Computed values

Si2GeN4 (P21/m) by DFT-PBEsol => volume 11 Å3/atom
AuCuIn2O4 (C2/m) by DFT-PBEsol => volume 14 Å3/atom